Simulation summary

At the GGA-PBEsol level, NiSrTeO$_{6}$(11-20) in P312 (7.5 Å thick) (remark: doubtful: the cells may be in different spin or electronic states, so their differences needn't come from the stated change) shows an ionization potential of 6.0 eV.
At the HSE06 level, C40 TaGe2 in P6422 shows a computed band gap of 0.0 eV. In experiments on it, the band gap is 0 eV (C40, a metal, no gap).
According to rev-vdW-DF2, PdPtSb2 in P-3m1 has a density of states within about 0.2 eV of the Fermi level of 0.513 states/eV per atom and a mean Fermi velocity of 6.718 10⁵ m/s.
According to r2SCAN+D3(BJ), Cd substituting for Ni in O1-NiO2 in P-3m1 (11.1% Cd) has a net spin moment of the cell of 2 μB and a largest spin moment on one atom of 0.309 μB.
According to HSE06, PbAgSeF(101) in P4/nmm (11.2 Å thick) has a mean distance to the nearest neighbour of 2.577 Å, a distance between the film's outermost nuclei of 10.98 Å and a shortest distance between two atoms of 2.310 Å.
According to PBEsol+D3, a neutral Xe interstitial defect in α-Bi$_{2}$SeO$_{5}$ in Aem2 (cell size N$_{atoms}$ = 32) has a computed widest gap near the Fermi level of 2.608 eV and a computed gap between filled and empty levels of 2.608 eV.
According to LDA, neutral antisite Bi on the Te sublattice in BiLa$_{4}$As$_{2}$Te in P2/m (cell size N$_{atoms}$ = 32) has a density of states within about 0.4 eV of the Fermi level of 0.283 states/eV per atom.
According to HSE06, TaHfSeS$_{3}$ in Pm has a density of states within about 0.4 eV of the Fermi level of 0.296 states/eV per atom.
At the GGA-PBEsol level, a film, in (001) orientation, of Y$_{2}$GeSb (with a thickness of about 8 Å, orientation given in the ordered crystal's own axes) shows a lattice constant a of 4.335 Å, a lattice constant b of 22.89 Å, a mean distance to the nearest neighbour of 2.869 Å and a height between the outermost atoms of 6.845 Å.
At the GGA-PBEsol level, MgCd$_{2}$S$_{3}$ in Cc shows a volume of 24 Å³ per atom.
At the PET-OMAD-S (machine-learned potential) level, neutral antisite Ag on the Au sublattice (site 4 of 4) in Ag$_{4}$Au$_{7}$Pd in P-1 (pure-element reservoirs, 24-atom supercell) shows a defect formation energy of 0.0 eV.
According to GGA-PBEsol, a vanadium-on-Mn substitution in RuMnNbTi in P4mm (1 out of 8) has a density of states within about 0.4 eV of the Fermi level of 0.507 states/eV per atom.
At the PET-OMat-S (machine-learned potential) level, a Ge-on-P substitution in Ag$_{2}$HPS$_{4}$ in P1 (1 out of 4) shows a substitution energy of 0.2 eV.
At the GGA-PBEsol level, a Na-on-Zr substitution in ZrHfAsP in P6$_{3}$mc (1 out of 8) (remark: doubtful) shows a substitution energy of 3.0 eV.
According to OFR2, Ba2NiPtGe6 in Amm2 has a density of states within about 0.4 eV of the Fermi level of 0.364 states/eV per atom.
At the MACE-MPA-0 (machine-learned potential) level, Ag4SnSe5 in I4/m shows a bulk modulus of 53 GPa.